Heusler MnFe2Al [Fm-3m] / PBEsol+DMFT (remark: not the ground state) / largest long-lived d-shell local moment in the paramagnetic state 2.331 μB / max. instantaneous d moment 2.791 μB
MnCo2Al [Fm-3m], Cu substituting for Co, 6.25% Cu / PBEsol+DMFT / largest long-lived d-shell local moment in the paramagnetic state 3.234 μB / max. instantaneous d moment 3.454 μB
rutile-type ruthenia, P_{Ru}, dopant: P, 25% / PBEsol+DMFT / largest long-lived d-shell local moment in the paramagnetic state 0.276 μB / max. instantaneous d moment 1.498 μB
Mn2SCl2 [C2/m], neutral S-on-Mn antisite, 30-atom cell / PBEsol+DMFT / largest long-lived d-shell local moment in the paramagnetic state 4.824 μB / max. instantaneous d moment 4.841 μB
rhombohedral Te8VZr3 [R-3m, no. 166], two-dimensional (2D) nanosheet, 2-layer / PBEsol+DMFT / largest long-lived d-shell local moment in the paramagnetic state 1.985 μB / max. instantaneous d moment 2.520 μB / quasiparticle mass enhancement 1/Z 2.777
tetragonal CFe2MnSc [P4/mmm, no. 123] / PBEsol+DMFT / largest long-lived d-shell local moment in the paramagnetic state 1.362 μB / max. instantaneous d moment 2.251 μB
cubic F6ScV [Fm-3m, no. 225], Sc_{i}[0], 32 atoms per supercell / PBEsol+DMFT / largest long-lived d-shell local moment in the paramagnetic state 1.972 μB / max. instantaneous d moment 2.050 μB
TaSnS4 [P21/m], Nb substituting for Ta, 1 in 4 / PBEsol+DMFT / largest long-lived d-shell local moment in the paramagnetic state 0.219 μB / max. instantaneous d moment 1.688 μB
Cu3Au-type MnPt3 / PBEsol+DMFT / largest long-lived d-shell local moment in the paramagnetic state 3.898 μB / max. instantaneous d moment 4.014 μB
tetragonal GeLaNNi [P4/nmm, no. 129] / PBEsol+DMFT / largest long-lived d-shell local moment in the paramagnetic state 0.086 μB / max. instantaneous d moment 0.989 μB
tetragonal NbSbZr2 [P4/mmm, no. 123] / PBEsol+DMFT / largest long-lived d-shell local moment in the paramagnetic state 0.122 μB / max. instantaneous d moment 1.720 μB / quasiparticle mass enhancement 1/Z 1.063
monoclinic LaMoO4 [C2/c, no. 15], S_{O} (4-fold site), 1-in-16 replacement / PBEsol+DMFT / largest long-lived d-shell local moment in the paramagnetic state 0.868 μB / max. instantaneous d moment 1.672 μB